transition-state theory on HSE06-D3(BJ)//r2SCAN+rVV10 gives the reaction AlCH3(g) + NH2* → NH(AlH(CH3))* (insertion in a surface bond) at a surface In atom on H-passivated InN(0001), except at the reaction site (H on three top atoms in four, a neighbouring In bears H, 1.30 nm² cell) (remark: not checked against measurements; its electronic state is in doubt; the path was followed in a higher electronic state; the surface has already gained unpaired spins; the surface rearranged as it relaxed) a log10(k/s⁻¹) from the adsorbed state at 400 °C of 3.1, a log10(k/s⁻¹) from the adsorbed state at 550 °C of 5.0 and a log10(k/s⁻¹) from the adsorbed state at 700 °C of 6.3. optB88-vdW//rev-vdW-DF2 predicts that the reaction H2O* → OH* + H* on Ru(0001) precovered with 1.3 dmbd per nm² (1.59 nm² cell, dmbd: 2,3-dimethylbutadiene) (remark: not checked against measurements) has a reaction energy E_rxn, non-interacting separate adsorbates of -0.37 eV. rev-vdW-DF2//r2SCAN+rVV10 gives the reaction N-H* + HfBr4 → N-HfBr3* + HBr (first ligand exchange) on β-Si3N4(0001), surface coverage 6.0 NH2 nm⁻² and 6.0 NH nm⁻² (1.50 nm² cell) (remark: r2SCAN+rVV10 missed its lab check on barriers; a lower path may exist; the path ends above the lowest product, and the step's own rise may be far lower) a ΔE‡_overall, largest rise from any state to a subsequent one, desorption step included of 1.12 eV. r2SCAN gives O trapped at a vacancy of Co in cobalt disilicide in Fm-3m (O next to 2 Si) (remark: rough, from a coarse k-mesh) a relaxation volume of 4.5 Å³. PBEsol predicts that the band of the Sn-O stretch of O bonded to Ga, In and Sn (mixed with the In-O stretch of O bonded to Ga, In and Sn; Ga-O stretch of O bonded to Ga, In and Sn; one mode per cell) at the reacting site after the step O-SnMe3* + H2O → O-SnMe2(OH)* + CH4 (earlier: SnMe4 binds at O-H and loses Me as CH4) on amorphous InGaZnO4 slab bearing 6.9 OH per square nanometer of surface (1.2 nm² cell) (remark: not checked against measurements; one small patch, and a learned potential made the glass; another conformer than in r2SCAN+rVV10; the product may have lower forms) has a surface-normal component of the infrared intensity per cell of 3.5 km/mol. r2SCAN predicts that an O atom (bonded to 1 In and 2 Zn; to 2 In and 2 Zn without the defect; 3.46 Å from the defect) at an O vacancy (charge +2; the missing O was bonded to 4 In; nearest metals In at 2.0 Å, In at 2.3 Å, In at 2.5 Å, In at 2.6 Å and In at 3.1 Å) in amorphous In-Ga-Zn oxide (In:Ga:Zn = 4:1:1) (remark: not checked against measurements; a learned potential made the glass; includes a lasting rearrangement of the glass; without the cell's charged background, about 0.2 eV higher per unit of positive charge; with the core hole its sign may differ) has an initial-state chemical shift of the O 1s binding energy from its mean in the defect-free film of -0.24 eV and an O 1s binding energy shift in the initial-state approximation, relative to the same atom without the defect of -0.29 eV. PBEsol gives tetragonal (P42/nmc) Hf0.5Zr0.5O2 co-doped with 3.12 at.% Mg and 6.25 at.% Ta (cation basis) (stress-free, one quasi-random Zr15Hf14Ta2MgO64 cell) (remark: the same calculation in r2SCAN+rVV10 missed its lab check; the tetragonal cell is distorted, and is tetragonal only on average; functionals disagree widely) a tr(ε^S)/3 (static, relative) of 40.0, a lowest principal low-frequency permittivity at constant strain, electronic plus ionic of 20.8, a median principal value of the static relative permittivity tensor, constant strain of 43.6 and a greatest principal value of the static relative permittivity tensor at zero strain change of 55.7. r2SCAN+rVV10 on rev-vdW-DF2 geometries predicts that an ordered monolayer of the carboxylic acid C13H26O2 (R-COOH → RCOO* + ½ H2, R = dodecyl) on clean Ti(0001) (remark: this kind of calculation missed its lab check; r2SCAN+rVV10's magnetism here may be an artefact; at one density or more, a carboxylate has bent over, and binds through its carbon too; at one density or more, without spin, though the layer may be magnetic) has a SAM packing density with the lowest energy per adsorbate (3.85 vs 4.49 vs 5.39) of 4.49 molecules/nm². HISS gives vanadium at the B position in cubic boron monoarsenide (net spin 2 μB at charge 0 and 3 μB at charge -1, in a metastable form at charge -1) (remark: such values missed their lab check) a classical (Franck-Condon) emission energy for radiative electron capture at charge 0 of 0.21 eV, an optical ionization energy (vertical) for electron detrapping from charge -1 of 0.65 eV, a vertical transition energy for radiative hole capture, initial charge state -1 of 1.50 eV and an optical ionization energy (vertical) for hole detrapping from charge 0 of 1.94 eV. PBEsol on r2SCAN+rVV10 geometries predicts that an MFM capacitor at V = 0 (film: Pca21 Hf0.5Zr0.5O2 (001), both electrodes: Ni (111)) (8 cation planes thick, ordered alloy, fcc Ni strained to fit the film, abrupt single-domain model, polarization counted from cubic fluorite) (remark: the same calculation in HSE06 missed its lab check) has a φBn at the interface where P points from the electrode into the film of 1.60 eV, an electron barrier Φe at the interface with positive bound polarization charge of 2.27 eV, a Φp (P pointing away from the interface) of 2.45 eV and a depth of the valence-band maximum below the electrode Fermi level (P toward the interface) of 1.78 eV. r2SCAN+rVV10 predicts that Mg-alloyed rock-salt SrO containing 1 Mg in place of Sr per 16 formula units (stress-free, space group R3m) (remark: not checked against measurements) has a mean strontium–ligand distance of 2.557 Å, a min. Sr bond length of 2.500 Å, an effective co-ordination number of strontium of 5.9, a Δr_max(Sr) from the ideal site of 0.10 Å, a mean magnesium–ligand distance of 2.082 Å and a min. Mg bond length of 2.080 Å. r2SCAN gives the 11 non-hydroxyl O atoms (those within 4 Å of the defect) at interstitial H (charge -1; as a hydroxyl; nearest metals Zn at 2.4 Å, Ga at 2.4 Å, Zn at 2.4 Å, Zn at 2.7 Å and Ga at 3.1 Å) in amorphous phase of In-Ga-Zn-O with 2:1:3 cation stoichiometry (remark: not checked against measurements; a learned potential made the glass; it may ionize in a larger cell; metals trap two of the electrons, and in HSE06 such forms are almost never as stable as charge +1; without the cell's charged background, about 0.2 eV higher per unit of positive charge) a mean O 1s ΔBE (initial state, same atoms, defective minus defect-free) of 0.04 eV. optB88-vdW//rev-vdW-DF2 predicts that Si3H8* → SiH3SiHSiH3* + H* on the Ni-terminated δ-Ni2Si(100) surface (b < a < c setting) with 13.4 Si/nm² preadsorbed (1.05 nm² cell) (remark: the same calculation in rev-vdW-DF2 missed its lab check on clean surfaces' barriers; the surface itself rearranges) has a reverse reaction barrier with respect to separately adsorbed products of 1.89 eV. r2SCAN gives hafnium(III) nitride in Fm-3m (in shear on (111) along [11-2], other stresses relaxed) (remark: past the first instability in r2SCAN) a shear stress based on instantaneous area at a shear strain γ of 49% of 41.7 GPa. RPBE//rev-vdW-DF2 predicts that the elementary step Ir(CH2CHCH2)(CO)3* → Ir(CO)3* + CH2CHCH2* over Ir(111) in the presence of 5.6 preadsorbed CO species per nm² (1.61 nm² cell) (remark: a bond is so stretched that an adsorbate may be little more than its pieces; a ligand is bound by another atom than usual; an adsorbed state may be short-lived; the barrier may be far too high, as the path may not begin at the reactant's lowest pose) has a forward activation barrier from the adsorbed reactant of 1.46 eV. rev-vdW-DF2 predicts that Ti(C6H6)2(NH3) adsorbed on N/Ti-terminated TiN(100) (remark: this method missed its lab check) has a formation energy relative to Ti(s), CH4(g), NH3(g) and H2(g) of 11.64 eV. RPBE//rev-vdW-DF2 predicts that the reaction Pt(Cp)* → Pt* + (Cp)* on Pt(111) has a forward activation barrier from the adsorbed reactant of 1.34 eV. BEEF-vdW on rev-vdW-DF2 geometries gives an ordered monolayer of the carboxylic acid C8H8O2 (R-COOH → RCOO* + ½ H2, R = benzyl) on bare Al(111) (4.15 molecules per nm², 2 per cell) (remark: not checked against measurements) a work function of the bare surface of 4.28 eV. HSE06-D3(BJ)//r2SCAN+rVV10 gives the reaction SiHCl3(g) → SiHCl2* + Cl* (dissociative adsorption; SiHCl2 goes to the Ge atom and Cl to the Ga atom) at the two atoms of one dimer (bare Ge and bare Ga) on otherwise H-terminated Ge(001)-(2×1) (2.56 nm² cell) (remark: r2SCAN+rVV10 missed its lab check on barriers) a ΔE‡ (from the adsorbed state) of 0.68 eV, a transition-state energy relative to the separated reactants of -0.01 eV and an effective energy barrier (largest climb from any state to any later state on the path) of 0.68 eV. rev-vdW-DF2 gives Mo(acac)3 on the Zn-covered Mo(110) surface (Zn coverage 14.3 nm⁻²) (1.75 nm² cell, acac: acetylacetonate) (remark: this method missed its lab check on clean surfaces; it binds differently on the clean surface) a coverage-induced change in adsorption energy from the clean surface (positive if weaker) of 6.19 eV. RPBE//rev-vdW-DF2 gives the surface reaction NH3* + O* → NH2* + OH* on an Mo/Si-terminated tetragonal MoSi2(110) slab a transition-state energy relative to the separately adsorbed reactants of 1.06 eV. r2SCAN gives InGaZnO4:Br (R3m, 2.78% substitution on the O site, [Br] = 1.4×10²¹ cm⁻³) (crystal with Ga and Zn in separate layers, periodic array of neutral dopants, site beside 1 Ga and 3 Zn, at the undoped r2SCAN lattice, site symmetry m, no spin-orbit coupling) (remark: not checked against measurements) a doping-induced valence band edge shift (aligned at the host cores) of -0.164 eV, a VBM spectral weight of 83 %, a Br contribution to the valence band maximum of 3.4 %, a doping-induced conduction band edge shift (aligned at the host cores) of -0.016 eV, a spectral weight retained by the conduction band edge of 97 % and a projection of the CBM state onto Br of 0.8 %. RPBE on r2SCAN geometries predicts that Na at the Zr position in zirconium(IV) carbide in Fm-3m (remark: not checked against measurements) has a heat of solution of sodium (references: bulk Na and bulk Zr) of 6.94 eV. r2SCAN with HSE06 band edges gives In at the Al position in Al3GaP4 in P-43m (an ordered alloy, in the growth that favours it most, with chemical potentials relative to the elements of -0.76 eV for In and -1.49 eV for Al) (remark: not checked against measurements) an E_form at the VBM (q = 0) of 0.14 eV and a formation energy with the Fermi level at midgap of 0.14 eV. HSE06 predicts that the Te–vacancy complex (Te_{As}–v_{In}) in CuAu-I ordered GaInAs2 (an ordered alloy, in its lowest form at each charge) (remark: the spin is unsure; it may have changed its form; not checked against measurements) has an ε(0/-1) − E_VBM at +2% biaxial (001) strain of 0.237 eV. r2SCAN ΔSCF on r2SCAN+rVV10 geometries predicts that a Si atom (in ClH2Si; bonded to 2 H and Cl, and to O of the surface) of the adsorbed product of the step O-H* + SiH2Cl2 → O-SiH2Cl* + HCl on hydroxylated wurtzite ZnO(10-10) (OH_t 3.0 nm⁻², OH_br 3.0 nm⁻², H2O 3.0 nm⁻²) (coverage 0.75 per nm²) (remark: its lab check passed, but had no case like this; the product may have lower forms) has a Si 2p3/2 BE (vs. E_vac of the adsorbate-free surface, one-point calibration to experiment) of 106.53 eV. r2SCAN predicts that a free-standing 0.79 nm diameter [110] nanowire of zirconium trialuminide in I4/mmm (D023 structure, 16 atoms per repeat, as Al12Zr4, 300 K, current along the wire) (remark: not checked against measurements; magnetic here, unlike the bulk, perhaps spuriously; another spin state competes) has a ballistic conductance Gb with EF shifted by -0.2 eV of 3.71 G₀, a ballistic conductance Gb with EF shifted by -0.1 eV of 2.72 G₀, a ballistic conductance Gb with EF shifted by +0.1 eV of 3.58 G₀ and a ballistic conductance Gb with EF shifted by +0.2 eV of 4.01 G₀. r2SCAN molecular dynamics predicts that the recoil ejection of SiF from the surface of non-crystalline SiO2 with F, in reconstructed form (kick along the outward normal to the group SiF as a whole, which has 3 Si-O bonds to the surface and whose Si lies 1.22 Å below the highest atom, 1.45 nm² cell at 0 K, one trajectory after a recoil of 23.14 eV, the departing fragment being the kicked atoms with any ligands that hung on them, less any that have broken away) (remark: a learned potential made the glass) has a Δz_frag at t = 72.21 fs of 3.53 Å, a Δz_frag at t = 102.9 fs of 4.03 Å and a Δz_frag at t = 136.59 fs of 4.50 Å. LAK on r2SCAN geometries predicts that an O atom (bonded to 2 Ga and 1 Zn; 3.79 Å from the defect) at an O vacancy (charge +2; the missing O was bonded to 2 Ga and 1 Zn; nearest metals Ga at 1.9 Å, Zn at 2.6 Å, Ga at 2.6 Å, Ga at 3.3 Å and Zn at 3.4 Å) in amorphous phase of In-Ga-Zn-O with 1:3:2 cation stoichiometry (remark: such values missed their lab check; a learned potential made the glass) has a nuclear quadrupole coupling constant C_Q of ¹⁷O of 5.54 MHz. HSE06 on r2SCAN geometries gives Si3Ge (P-4m2) with Cd on 2.08% of the Si sites (7.5×10²⁰ cm⁻³) (ordered alloy, periodic array of neutral dopants, site beside 2 Si and 2 Ge, at the undoped r2SCAN lattice, site symmetry mm2, no spin-orbit coupling) (remark: not checked against measurements; another form is close in energy, and other methods may prefer it; one dopant per cell can't show mixed charge states) a p/NA of 2. r2SCAN gives a Ga atom (with a share of the trapped electrons; neighbours O at 1.89, 1.89 and 1.90 Å; nearest metal Zn at 2.51 Å; 3.22 Å from the defect) at interstitial H (charge -1; as a hydroxyl; nearest metals Zn at 2.5 Å, Ga at 2.5 Å, Zn at 2.5 Å, Ga at 2.6 Å and Ga at 3.0 Å) in amorphous GaZnO_x (Ga/Zn = 1/1) (remark: not checked against measurements; a learned potential made the glass; metals trap two of the electrons; includes a lasting rearrangement of the glass; without the cell's charged background, about 0.2 eV higher per unit of positive charge; with the core hole its sign may differ) an initial-state chemical shift of the Ga 1s binding energy from its mean in the defect-free film of -0.37 eV and a Ga 1s binding energy shift in the initial-state approximation, relative to the same atom without the defect of -0.25 eV. ωB97M-V//ωB97X-D3(BJ) predicts that the gas-phase dissociation Cr(C2Me2)(CO)4⁺ → Cr(C2Me2)(CO)3⁺ + CO (C2Me2: 2-butyne) (remark: not checked against measurements; far from the other functionals; a ground state's spin is unsure) has a 0 K dissociation energy of 0.65 eV.